First-principles data

Calculations on PbZn3S4 (I-42m) with r2SCAN0 yield a calculated energy gap of 3.04 eV.
With HSE, we obtain for In2NAs (Pmc21) (lattice parameters set to In2NP values) a calculated energy gap of 0.00 eV.
Calculations on Al2AuNb (P4/mmm) with GGA-PBEsol yield an average volume per atom of 16.1 Å^3/atom.
With r²SCAN, we obtain for NiCu5Pt2 (I4/mmm) ((100) in-plane biaxial strain of -1%) a cell parameter along the c axis of 7.292 angstrom, a theoretical density of 12.99 g/cm3, an average nearest-neighbor distance of 2.566 angstrom, a minimum first-shell distance around Cu of 2.566 angstrom, a longest center-to-vertex distance in the Cu coordination polyhedron of 2.618 angstrom and a lattice strain perpendicular to the (100) planes of 1.028 %.
Calculations on Be2Cu (Fd-3m) with DFT-LDA yield an average volume per atom of 8.4 Å^3/atom.
With AM05, we obtain for CuGaSeTe (Cc) (remark: doubtful: it includes the strain energy of another functional's geometry) an E_form of -0.32 eV per atom.
Calculations on Sn3InLu2O6 (C2/m) ((010) in-plane biaxial strain of -1%) with SevenNet-l3i5 (machine-learned potential) yield an average volume per atom of 15.9 Å^3/atom.
Calculations on Sn3CdSe4 (P4/mmm) with GGA-PBEsol (remark: without LO-TO splitting) yield a highest Γ-point phonon frequency of 147 1/cm.
With DFT-LDA, we obtain for ordered Cs1.5Rb0.5AuP (Pm) (under biaxial strain of +3% in the (001) plane, other dimensions fixed) a calculated energy gap of 0.67 eV.
With SevenNet-l3i5 (machine-learned potential), we obtain for SnB2O3H2 (P31m) (remark: doubtful: it includes the strain energy of another functional's geometry) an E_form of -1.40 eV per atom.
With GGA-PBEsol, we obtain for PbCuTi2 (P4/mmm) a θD from the mean sound velocity of 310.4 K.
Calculations on Nb3CN2 (Amm2) with GGA-PBEsol yield a N(E) within ~0.2 eV of EF of 0.261 states/eV per atom, a GH of 162.8 GPa, a Hill-averaged Young's modulus of 411.7 GPa, a Hill-averaged Poisson ratio of 0.265, a longitudinal wave velocity of the polycrystalline aggregate of 8.137 km/s and an aggregate shear-wave velocity VS of 4.604 km/s.
Calculations on In4TlBr3I2 (C2/m) with HSE (remark: doubtful: it includes the strain energy of another functional's geometry) yield a mixing enthalpy with respect to C2/m Tl5Br3I2 and C2/m In5Br3I2 of 0.398 meV atom⁻¹.
With DFT-LDA, we obtain for CSi3 (P-6m2) an average volume per atom of 14.3 Å^3/atom.
Calculations on HfCo2B2 (I4/mmm) with HSE yield an E_form of -0.49 eV per atom.
Calculations on Sn2Pb3SeTe4 (I4mm) (+2.4% axial strain in the [100] direction) with r2SCAN+rVV10 yield an energy difference ΔE with respect to the unstrained lattice of 3.026 meV atom⁻¹ and a uniaxial stress (tension positive) of 1.246 GPa.